Computed values

According to HSE12s, Mg substituting for Pt in CoPt3 [Pm-3m] (1 in 24) (remark: doubtful) has a total magnetic moment per cell of 26.05 μB.
According to HSEsol, a (110) film of Ti2MoAl (about 14 Å thick, with Nb for the outermost Ti) has a workfunction of 5.03 eV.
According to r²SCAN, a neutral S vacancy in Al2S3 [R-3] (70-atom cell) has a mean radial displacement of the defect's first coordination shell (positive outward) of -0.122 Å and a largest displacement of a host atom of 0.698 Å.
According to LAK, the (100) surface of TeO2 [Ima2] (10.4 Å film) (remark: doubtful: the cells may differ in a second way, such as a distortion that only some of them made, so their differences needn't come from the stated change) has an EA of 3.92 eV.
At the PET-OMat-S (machine-learned potential) level, Hf5Fe4Cu [No. 123] shows a C44 of 59.56 GPa, a VRH Poisson's ratio of 0.304, a polycrystalline longitudinal sound velocity of 4.414 km s⁻¹, a polycrystalline shear wave velocity of 2.342 km s⁻¹ and a Debye characteristic temperature from elastic data of 311.1 K.
According to PBEsol, the (110) surface of GdHg [Pm-3m] (7.8 Å film) has a ⟨dNN⟩ of 3.161 Å, a slab thickness between the outermost nuclei of 5.179 Å and a minimum interatomic distance of 3.142 Å.
At the HSE06 level, Co on the Rh site (Co(Rh)) in IrRh3 [No. 221] (1 in every 24 substituted) shows an average DOS within approximately ±0.4 eV of the Fermi level of 0.817 states/eV per atom, a spin polarisation near the Fermi level of 4.87 %, a total magnetic moment per cell of 0.716 μB and a maximum local spin moment of 2.429 μB.
At the r²SCAN level, the (101) face of RuNi2Al3 [No. 123] (8.4 Å slab) shows a workfunction of 4.46 eV.